Simulation summary

At the r2SCAN level, monoclinic Sr$_{3}$CuAg intermetallic (space group C2/m, no. 12) shows a resistivity times mean free path along worst axis of 42.1 ×10⁻¹⁶ Ω m². At the HSE06 level, Na2PbUBr8 (space group P2/m) shows a sizes of the largest moments within atomic spheres (U) of 1.94 μB. According to r2SCAN+U+rVV10, CsCuCo2Cl6 (space group C2/c) has an electrons per atom (filled shells, Cs 5p) of 6.0, a band centre from the valence band top (filled shells, Cs 5p) of -8.00 eV, an electrons per atom (filled shells, Cu 3d) of 9.8, a band centre from the valence band top (filled shells, Cu 3d) of -0.73 eV, an electrons per atom (filled shells, Co 3d) of 7.2 and a band centre from the valence band top (filled shells, Co 3d) of -4.69 eV. According to r2SCAN, rhombohedral Mg$_{3}$Cu$_{8}$Sn intermetallic (space group R3m, no. 160) has an absorption of a small sphere in water (400 to 700 nm) of 17 μm²/μm³ and an absorption of a small sphere in water (700 to 1350 nm) of 4.4 μm²/μm³. According to r2SCAN+rVV10 shifted to the HSE06 gap, rhombohedral rubidium terbium selenide (RbTbSe$_{2}$) (space group R$\bar{3}$m, no. 166) (remark: 4f levels left out) has an onset of direct absorption at 1 per μm of 3.50 eV, a calculated onset above band gap of 0.81 eV, an onset of direct absorption at 10 per μm of 3.57 eV, a direct absorption at 589 nm of 0.00 per μm and an efficiency of an ideal solar cell 0.5 μm thick by direct absorption of 0.9 %. According to r2SCAN, tetragonal Hf$_{5}$MnSn$_{2}$ intermetallic (space group I4/mcm, no. 140) has a field gradient Vzz (Mn) of -0.43 ×10²¹ V/m², a field gradient's asymmetry (Mn) of 0.00, a quadrupole coupling size (Mn) of 3.41 MHz, a highest NQR line (Mn) of 1.02 MHz, a field gradient Vzz (Sn) of 14.7 ×10²¹ V/m² and a field gradient's asymmetry (Sn) of 0.82. At the r2SCAN+U level, FeSe4O10 (space group Pnc2) shows a mean Bader charge (Fe) of 2.04 e, a mean Bader charge (Se) of 2.16 e and a mean Bader charge (O) of -1.07 e. At the r2SCAN level, orthorhombic ZrPd$_{6}$Au$_{5}$ intermetallic (space group Cmmm, no. 65) shows a states at the Fermi level per eV per atom of its element (Zr 4d) of 0.49, a states at the Fermi level per eV per atom of its element (Pd 4d) of 0.23 and a states at the Fermi level per eV per atom of its element (Au 5d) of 0.11.